Simulation summary

Calculations on Sr2SnS4 [Pnma, orthorhombic] with r²SCAN+rVV10 yield a shortest Sn–S distance of 2.37 angstrom and a shortest Sr–S distance of 2.92 angstrom. With r²SCAN+rVV10, we obtain for Na2PbPaCl8 [P2/m] a shortest Pa–Cl distance of 2.64 angstrom, a shortest Na–Cl distance of 2.69 angstrom and a shortest Pb–Cl distance of 2.76 angstrom. Calculations on Fr4HfS4 [I-42m, tetragonal] with r²SCAN+rVV10 yield a shortest Hf–S distance of 2.39 angstrom and a shortest Fr–S distance of 3.58 angstrom. Calculations on C10H7Fe2NO7Se2 [P-1, triclinic] with r²SCAN+rVV10 yield a shortest H–C distance of 1.08 angstrom, a shortest C–O distance of 1.15 angstrom, a shortest N–C distance of 1.38 angstrom, a shortest Fe–C distance of 1.76 angstrom and a shortest C–Se distance of 2.00 angstrom. Calculations on Ti2ON [P4/mmm] with r2SCAN yield a shortest Ti–N distance of 2.12 angstrom and a shortest Ti–O distance of 2.12 angstrom. Calculations on RbC4O2N2H3S [C2/m] with r2SCAN yield a shortest N–H distance of 1.04 angstrom, a shortest C–H distance of 1.08 angstrom, a shortest C–O distance of 1.26 angstrom, a shortest C–N distance of 1.35 angstrom, a shortest C–S distance of 1.69 angstrom and a shortest Rb–O distance of 2.96 angstrom. Calculations on C17H11Cl2CuHgN5 [P-1] with r²SCAN+rVV10 yield a shortest C–H distance of 1.08 angstrom, a shortest C–N distance of 1.16 angstrom, a shortest Cu–N distance of 1.93 angstrom, a shortest Hg–C distance of 2.04 angstrom and a shortest Cu–Cl distance of 2.27 angstrom. With r2SCAN, we obtain for Li2ZrF6 [P2_1/c, monoclinic] a shortest Li–F distance of 1.89 angstrom and a shortest Zr–F distance of 2.02 angstrom. Calculations on Sr7In3O2 [Cmmm, orthorhombic] with r2SCAN yield a shortest Sr–O distance of 2.51 angstrom, a closest In–In contact distance of 3.33 angstrom and a shortest Sr–In distance of 3.50 angstrom. Calculations on PaRu2Au [P4/mmm, tetragonal] with r2SCAN yield a shortest Pa–Ru distance of 2.85 angstrom and a shortest Ru–Au distance of 2.85 angstrom. With r2SCAN, we obtain for Ta3WCr8 [P3m1, trigonal] a closest Cr–Cr contact distance of 2.37 angstrom, a shortest Ta–Cr distance of 2.79 angstrom and a shortest W–Cr distance of 2.79 angstrom. Calculations on YScRh2Ga4 [Amm2, orthorhombic] with r2SCAN yield a closest Ga–Ga contact distance of 2.53 angstrom, a shortest Rh–Ga distance of 2.55 angstrom, a shortest Y–Rh distance of 2.78 angstrom and a shortest Sc–Rh distance of 2.79 angstrom. With r2SCAN, we obtain for Rh2In2Ga [P4/mbm] a shortest Rh–Ga distance of 2.47 angstrom and a shortest Rh–In distance of 2.69 angstrom. With r2SCAN, we obtain for Ta4Cr3Fe [Pmmm, orthorhombic] a shortest Ta–Fe distance of 2.64 angstrom and a shortest Ta–Cr distance of 2.65 angstrom. With r2SCAN, we obtain for Ti3FeAl3Ge2 [P-62m, hexagonal] a shortest Fe–Al distance of 2.44 angstrom, a shortest Ti–Fe distance of 2.51 angstrom and a shortest Al–Ge distance of 2.52 angstrom. Calculations on PdAu3 [I4/mmm, tetragonal] with r2SCAN yield a closest Au–Au contact distance of 2.86 angstrom and a shortest Pd–Au distance of 2.86 angstrom.